cubic V3SnN (Pm-3m)
functional: r2SCAN
calculated density: 7.339 g/cm^3
mean distance to the closest neighbouring atom: 2.172 Å
lattice parameter a: 4.013 Å
mean distance between the tin site and the 12 closest atoms: 2.837 Å